DFT results

[DFT-r2SCAN] ordered Zr0.25Ti0.75N (I4/mmm, tetragonal), O_N defect (next to 4 Ti and 2 Zr), 1 out of 16: substitution energy = -1.72 eV
[r2SCAN-L] Co2PtSi2 (P4/mbm): density of states within about 0.2 eV of the Fermi level = 0.586 states/eV per atom
[DFT-HSE06] HfNb5C4 (P-1, triclinic), neutral Nb_i defect, pure-element reservoirs, 30-atom supercell (remark: doubtful: it includes the strain energy of another functional's geometry): defect formation energy = 5.08 eV
[rVV10] TaMoWReSe8 (Pmm2, orthorhombic): volume = 21.4 Å³/atom